Computed values

Ni4ZnO5 (No. 12) by r²SCAN -> density 6.89 g/cm³, energy above competing phases 29 meV/atom, cohesive energy 4.66 eV/atom
InHo2Te (No. 63) by r2SCAN+rVV10 -> density 8.63 g/cm³, energy above competing phases -24 meV/atom, states at Fermi level 0.44 per eV per atom
kesterite-type ZnCu2SiTe4 by AMSET without the carriers' screening of phonons (r2SCAN's bands fitted to HSE06's, with spin-orbit coupling) -> mobility of electrons at 300 K by AMSET 477 cm²/(V s), peak power factor with electrons at 300 K by AMSET 14.1 μW/(cm K²), Seebeck coefficient with 10¹⁹ electrons per cm³ at 300 K by AMSET -208 μV/K, peak figure of merit with electrons at 300 K for an assumed lattice 0.35, mobility of electrons at 300 K by AMSET along the second-best axis 507 cm²/(V s), rate at which polar phonons scatter electrons in the pure crystal at 300 K 10.1 per ps
InAlTe3 (Cc) by HSE06 -> calculated least direct gap 1.86 eV, calculated band gap with spin-orbit coupling 1.43 eV